Simulation summary

Crystal & Symmetry & System & Functional & Remark & Result \\
\hline
Cl-doped InP (F-43m, 6.1×10²⁰ cm⁻³, 3.12% of P sites substituted) & - & periodic array of neutral dopants, at the undoped r2SCAN+rVV10 lattice, site symmetry m, no spin-orbit coupling & DFT-r2SCAN & not checked against measurements; the host is distorted throughout the cell & dopant scattering potential for electrons (rms matrix element times cell volume, between states 0.93 Å⁻¹ apart and 0.90 eV from the band edge) 84 eV Å³ \\
baddeleyite-type hafnium oxide & - & complex formed by the copper interstitial and hafnium-site tin, charge +1, atom: Sn with 7 O at 2.05 to 2.54 Å and 1 Cu at 2.54 Å, part of the defect & PBEsol ΔSCF on r2SCAN geometries & such values missed their lab check, which had only other elements & core-level Sn 3d binding-energy shift (relative to Sn on Hf's site at charge 0) 0.24 eV \\
amorphous Ga-Zn-O with Ga:Zn = 1:1 & - & Ga atom (neighbours O at 1.77, 1.82 and 1.88 Å; H at 1.60 Å; nearest metal Zn at 2.93 Å; 1.59 Å from the defect) at an O vacancy holding one H (charge +1; as H on metal; the missing O was bonded to 2 Ga and 1 Zn; nearest metals Ga at 1.6 Å, Ga at 2.0 Å, Zn at 2.5 Å, Zn at 3.1 Å and Zn at 3.3 Å) & HSE06 on r2SCAN geometries & such values missed their lab check; a learned potential made the glass; the sign means little, as η is near 1 & quadrupole coupling C_Q of ⁷¹Ga -13.6 MHz; field-gradient asymmetry η 0.91 \\
an In dangling bond (backed by two P and one O) near the interface of HfO2 on In-terminated InP(001) & - & 1.0 Å into the InP from interface 2, the lower cation-terminated (001) face of InP against HfO2 & HISS & one site in one model; one charge is only metastable; the carrier is trapped on other atoms nearby; a charge may be bound only by the small cell; the same calculation in HSE06 failed its lab check on Si and SiC & transition level above valence band of InP (+1/0) 2.19 eV; transition level above valence band of InP (0/-1) 1.87 eV \\
oxidative attack of aqueous H2O2, together with HF, on the Si–Ge bond of the SiGe model cluster SiH2(OH)-GeH3 & - & stepwise oxidation by 1 molar preassociated etchant with 3 added explicit waters & ωB97M-V/SMD//B3LYP-D4 & this method missed its lab check; ωB97M-V's barriers for Ge and SiGe are far above those from measured etch rates & Gibbs energy barrier at 25 °C (largest rise from the reactants or any minimum reached first) 89.0 kJ/mol; log10 of the Eyring rate per bond in s⁻¹ (25 °C, 1 mol/L of preassociated etchant) -2.8 \\
reaction Si(CH3)(N(C(CH3)(NCH3))(CH3))* → Me-amd* + SiCH3* on Co(0001) & - & Me-amd: N,N'-dimethylacetamidinate & rev-vdW-DF2 & not checked against measurements & reaction energy (each species adsorbed separately) -0.13 eV \\
NH2 adsorbed on Ru(0001) precovered with 1.3 hfac per nm² & - & 1.59 nm² cell, hfac: hexafluoroacetylacetonate & r2SCAN+rVV10//rev-vdW-DF2 & the same calculation in rev-vdW-DF2 missed its lab check on clean surfaces; the clean surface's cell may differ in width & change in adsorption energy from the clean surface (positive if weaker) -0.04 eV \\
the reaction CH3CNHCH3* → CH3CNHCH2* + H* on Co/Si-terminated CoSi2(110) & - & - & optB88-vdW//rev-vdW-DF2 & the same calculation in rev-vdW-DF2 missed its lab check & activation barrier from the adsorbed reactant 0.95 eV \\
rutile SnO2 & P42/mnm & Re on Sn's site, in its lowest form at each charge & DD-r2SCAN & not checked against measurements & transition level above valence band (+1/0) 2.91 eV; pressure coefficient of the transition level's height above the valence band (+1/0) 15 meV/GPa; pressure coefficient of the transition level's depth below the conduction band (+1/0) 39 meV/GPa \\
amorphous In-Ga-O with In:Ga = 1:2 & - & Ga atom (bonded to 5 O; 3.42 Å from the defect) at an O vacancy (charge 0; the missing O was bonded to 3 Ga; nearest metals Ga at 1.5 Å, In at 2.2 Å, Ga at 2.8 Å, Ga at 2.9 Å and Ga at 3.4 Å) & DFT-r2SCAN & such values missed their lab check; a learned potential made the glass & quadrupole coupling C_Q of ⁷¹Ga 17.4 MHz; field-gradient asymmetry η 0.79 \\
chlorine-terminated rutile TiO2 (110) facet with 2.6 bridging and 2.6 singly coordinated Cl per nm² & - & etch step *TiCl2 + HCl(g) → *TiCl2-Cl + H (on 1 O), where Cl is shared with Ti (HCl splitting its H-Cl bond), reactant geometry around one Ti of the site: r(Ti-O) = 1.83, 1.84, 1.96, 2.01 Å, r(Ti-Cl) = 2.47, 2.50 Å, in-plane cell area 1.15 nm² & rev-vdW-DF2//r2SCAN+rVV10 & not checked against measurements; a higher saddle may lie on the way; includes the strain of a crowded layer; other bonds change too; sensitive to the slab's thickness; the product isn't quite the equation's; the saddle covers only a later part of the step; the saddle covers only part of the step & reverse barrier 0.75 eV \\
m-zirconia & - & carbon interstitial, spin state with total moment 1 μB for defect charge -3 and 0 μB for defect charge -4, metastable form of the defect at charge -4 & DFT-HSE06 & one charge is never the lowest (negative U); the same atoms are lower as another defect; such values missed their lab check & relaxation energy (charge -3, from the geometry of charge -4) 1.49 eV; Huang Rhys factor (charge -3, from the geometry of charge -4) 59; effective phonon energy (charge -3, along the -3/-4 configuration coordinate) 22 meV; relaxation energy (charge -4, from the geometry of charge -3) 1.21 eV; Huang Rhys factor (charge -4, from the geometry of charge -3) 50; effective phonon energy (charge -4, along the -3/-4 configuration coordinate) 20 meV \\
gaseous SnEtCl2 & - & name: dichloro(ethyl)tin & binary-encounter-Bethe (BEB) theory on Hartree-Fock orbitals with an ωB97M-V threshold & this method missed its lab check & peak total electron-impact ionization cross section 15.4 Å² \\
MnCl2(10-14) & - & reaction Mn* + 2 Cl* + dmpe(g) → Mn vacancy + MnCl2(dmpe)(g) (dmpe = 1,2-bis(dimethylphosphino)ethane) at a top Mn atom (originally bonded to 5 Cl), 1.58 nm² cell & rev-vdW-DF2//r2SCAN+rVV10 & not checked against measurements & overall reaction energy per atom removed 0.56 eV \\
β-gallium oxide & - & gallium-site lithium, charge -1, spin 1/2, on the Ga site with 4 O at a mean 1.84 Å, about Cs symmetry, nucleus: Ga with 6 O at 1.93 to 2.10 Å, 2.01 Å from the atom with the most spin, mean of 2 alike & DFT-HSE06 & the isotropic part lacks core polarization & isotropic ⁶⁹Ga hyperfine coupling a -67.5 MHz; axial ⁶⁹Ga hyperfine coupling b (A∥ = a + 2b) -0.91 MHz \\
CH3OH* → CH3* + OH* on Mo(321) precovered with 6.3 I atoms/nm² & - & 1.11 nm² surface supercell & rev-vdW-DF2 & a structure isn't fully relaxed; the program warned about an electronic state & C-O distance in the transition state (breaking bond) 2.26 Å; magnitude of the transition state's imaginary frequency (rigid slab) 173 cm-1; net Bader charge on the adsorbate in the transition state -0.50 e; zero-point correction to the forward barrier -0.17 eV \\
cubic yttrium oxide & Ia-3, cubic & yttrium-site bismuth, charge +2, on the Y site with 6 O at 2.28 Å, atom: O with 1 Bi at 2.14 Å and 3 Y at 2.32 to 2.42 Å, 2.1 Å from the defect & PBEsol ΔSCF on r2SCAN geometries & such values missed their lab check & core-level O 1s binding-energy shift (relative to the perfect crystal) 1.08 eV \\
Ga-on-As substitution close to the Al2O3/In0.5Ga0.5As(001) interface, In0.5Ga0.5As cation-terminated & - & interface 1 (Al2O3 on the upper cation-terminated (001) face of In0.5Ga0.5As), 2.6 Å into In0.5Ga0.5As, bonded to 2 Ga + 2 In & TASK & one site in one model; shallow levels aren't counted; includes a wider rearrangement of the stack; its depth differs with its charge & stable charge with the Fermi level at the VBM of In0.5Ga0.5As 2 e; stable charge with the Fermi level at the CBM of In0.5Ga0.5As 0.00 e \\
wurtzite-type AlN with zinc substituted on 16.7% and titanium on 16.7% of the cation sites & - & ε = 0% (biaxial), (0001) film, Al32Zn8Ti8N48 SQS supercell, collective wurtzite-to-wurtzite inversion via the layered-hexagonal geometry & DFT (LDA) & not checked against measurements & switching barrier 296.7 meV per formula unit; energy of the reversed state relative to the start, with the dopants left in place -2.5 meV per formula unit; spontaneous polarization (half the charge switched along c) 129.8 μC/cm² \\
P_Ge near the GeO2/Ge(001) interface & - & 3.6 Å on the germanium side of interface no. 1 & DFT-r2SCAN & one site in one model; shallow levels aren't counted & stable charge across the gap of Ge 1 e \\
BN & F-43m & C on B's site next to C on B's site, charge 0, C2v symmetry & DFT-r2SCAN & - & mean distance from C to 3 N neighbours (for the other of the defect's two C) 1.472 Å; mean distance from C to 3 N neighbours (for one of the defect's two C) 1.472 Å; net spin moment 0 μB \\
Be-doped InSb (F-43m, 4.5×10²⁰ cm⁻³, 3.12% of In sites substituted) & - & neutral dopant in a periodic supercell, lattice parameters fixed at undoped r2SCAN+rVV10 values, -43m site symmetry & DFT-r2SCAN & not checked against measurements & mean nearest-neighbor distance of Be 2.515 Å; displacement of Be from the lattice site 0.00 Å; mean nearest-neighbor distance of the replaced atom in the undoped host 2.824 Å \\
diffusion of the pair of substitutional Si and a vacancy on Ta sites along the (10-12) twin boundary in WC-type TaN & - & - & RPBE & not checked against measurements; not relaxed in its magnetic state & migration barrier in the easiest direction minus the bulk's -0.13 eV; migration barrier in the easiest direction minus the bulk's, plus the segregation energy -1.43 eV \\
O dangling bond (backed by one Si) near the interface of SiO2 on 3C-SiC(001) & - & distance from interface 1 into the amorphous SiO2: 3.6 Å & DFT-r2SCAN & one site in one model; its depth differs with its charge; the same calculation in HSE06 missed its lab check & transition level above valence band of 3C-SiC (0/-1) 0.79 eV \\
the reaction Hf(NH2)Cp2Cl* + H* → Hf(NH2)Cp2* + HCl* on Hf/N-terminated HfN(100) & - & - & harmonic transition-state theory on optB88-vdW//rev-vdW-DF2 & the same calculation in rev-vdW-DF2 missed its lab check on barriers; the path may rise further; the barrier may be far too high, as the path may not begin at the reactant's lowest pose; only an estimate, as no saddle converged; a reactant or product has no intact minimum & log10 of the forward rate constant in s⁻¹ (200 °C, per site at unit coverages) -30.0; log10 of the forward rate constant in s⁻¹ (300 °C, per site at unit coverages) -22.4; log10 of the forward rate constant in s⁻¹ (400 °C, per site at unit coverages) -17.0 \\
water attack on the SiN_x model cluster Si(NH2)3-NH2 in the aqueous phase with rupture of the Si–N bond & - & associative route in pure H₂O, 4 explicit waters in addition to the reactants & DLPNO-CCSD(T)/CBS//B3LYP-D4 plus ωB97M-V/SMD solvation & this method missed its lab check & Gibbs energy of the reactant complex relative to the separated reactants (25 °C) 14.2 kJ/mol; Gibbs energy of the first transition state relative to the separated reactants (Si-O forms, 25 °C) 84.6 kJ/mol; Gibbs energy of the first intermediate relative to the separated reactants (adduct, 25 °C) -5.3 kJ/mol; Gibbs energy of the second intermediate relative to the separated reactants (adduct, 25 °C) -4.0 kJ/mol; Gibbs energy of the second transition state relative to the separated reactants (Si-N breaks, 25 °C) 0.5 kJ/mol; Gibbs energy of the product complex relative to the separated reactants (25 °C) -68.9 kJ/mol \\
amorphous In-Ga-O with In:Ga = 2:1 & - & In atom (with a share of the trapped electrons; neighbours O at 2.09, 2.14, 2.22 and 2.40 Å; nearest metal In at 2.76 Å; 2.55 Å from the defect) at interstitial H (charge -1; as a hydroxyl; nearest metals Ga at 2.5 Å, In at 2.5 Å, In at 2.9 Å, In at 2.9 Å and Ga at 2.9 Å) & LAK on r2SCAN geometries & such values missed their lab check, which had only other elements; a learned potential made the glass; metals trap two of the electrons, and in HSE06 such forms are almost never as stable as charge +1; includes a lasting rearrangement of the glass & quadrupole coupling C_Q of ¹¹⁵In 349 MHz; field-gradient asymmetry η 0.66 \\
rhodium & Fm-3m, cubic & cleavage on the (311) plane, fracture between adjacent planes of atoms initially 1.15 Å apart & DFT-r2SCAN & not checked against measurements; r2SCAN probably overstates the clean faces' magnetism & relaxed work of separation (both faces together, in the 1×1 cell) 5.36 J/m²; rigid work of separation (both faces together, unrelaxed) 5.57 J/m²; peak traction (in rigid separation) 33.2 GPa; opening at the peak traction 0.54 Å; rigid work of separation per broken bond 0.59 eV \\
tetragonal lead titanate & - & titanium-site nickel, chemical potentials referenced to the elemental phases & rev-vdW-DF2 with HSE06 band edges & not checked against measurements & formation energy with Fermi level in mid gap 7.09 eV; most stable charge with Fermi level in mid gap -2 e \\
SiO2(101) (α-cristobalite, single SiOH: 4.9 nm⁻²) & - & O atom (in C9H17N2O3Zr; bonded to 2 O) of the adsorbed product of the step O-Zr(C5H5)(NMe2)2* + O3 → O-Zr(C5H5)(NMe2)(NMeCH2-OOOH)* (earlier: ZrCp(NMe2)3 binds at O-H and loses NMe2 as HNMe2), at a coverage of 0.61/nm² & PBEsol ΔSCF on r2SCAN+rVV10 geometries & its lab check passed, but had no case like this; the product may have lower forms; less sure, as electrons probably drifted into a level that the hole pulls down & core-level O 1s binding-energy shift (relative to the substrate's own line) 2.78 eV \\
gas-phase dissociation CoCp(CO)(CNMe) → CoCp(CO) + CNMe & - & CNMe: methyl isocyanide & PBE0-D3(BJ)//ωB97X-D3(BJ) & not checked against measurements; the double hybrid and the other functionals disagree & bond dissociation energy at 0 K 1.35 eV \\
near-interface Si dangling bond (back bonds: 2 Si, 1 O) in a HfO2/SiO2/Si(001) stack & - & 0.6 Å into the Si from interface 1, the upper (001) face of Si against SiO2, total charge +1, reaction: Si-H → bare Si + H in a nearby bond & DFT-r2SCAN & one path at one site in one model; the same calculation in HSE06 missed its lab check & energy of the transition state relative to the neutral passivated site alone and a hole at the valence edge of Si 2.55 eV \\